| Formula | Case | Theory | Remark | Ge 3d5/2 core-level binding energy (CLBE, from the surface's pre-adsorption vacuum level, aligned to one measured peak) [eV] | Ge 3d5/2 relative binding energy (substrate line set to zero) [eV] | Ge 3d5/2 initial-state shift vs. the substrate line [eV] | Final-state (screening) contribution to the Ge 3d5/2 binding energy shift from the substrate line [eV] |
|---|---|---|---|---|---|---|---|
| (2×1)-reconstructed Si0.5Ge0.5(100) with each dimer atom capped by a single H | surface Ge atom (bonded to 2 H and 2 Ge; 0.1 Å above the adsorbate-free surface's top heavy atom) beside intact adsorbed O3, surface coverage 0.82 nm⁻² | r2SCAN ΔSCF on r2SCAN+rVV10 geometries | one random arrangement of the alloy; a 3p hole stands in for the 3d one; at best metastable, as a reacted form is lower; a bond of the surface opens | 34.07 | 0.43 | 0.05 | 0.38 |